Computed values

The etch step (*Ge)(*GeH)Ge(OH)2 + H2O(g) → (*GeH)Ge(OH)3 + *GeH (H2O breaking the Ge-Ge back bond; once the site has reacted with 1 H2O) on Ge(110) surface with each topmost Ge atom bonded to one H atom (lateral cell size: 1.36 nm²) was studied in HSE06-D3(BJ)//r²SCAN+rVV10 with a ωB97M-V cluster correction (remark: not checked against measurements), where its binding energy of the reactant to the surface (negative if bound) equals -0.44 eV and its E(product) − E(separated reactants) equals -0.45 eV.
Within RPBE//r²SCAN+rVV10, the etch step (*O)SiCl3 + Cl2(g) → *OCl + SiCl4(g) (Cl2 breaking the last Si-O back bond; once the site has reacted with 2 HCl) on (101) surface of α-cristobalite SiO2 with a single-silanol density of 4.9 nm⁻² (lateral cell size: 1.63 nm²) (remark: not checked against measurements) is found to have a binding energy of the reactant to the surface (negative if bound) of 0.17 eV, an E(separated products) − E(separated reactants) of 0.83 eV, an energy of the adsorbed products relative to the separated reactants of 1.03 eV and an energy required to desorb the volatile reaction product of -0.19 eV.